Simulation summary

Q: What does ωB97M-V//ωB97X-D3(BJ) give for the gas-phase dissociative ionization e⁻ + Nb(NMe2)4 → Nb(NMe2)3 + NMe2⁺ (rearranged) + 2 e⁻ (remark: not checked against measurements)?
A: The 0 K thermochemical limit for the reaction is 9.33 eV.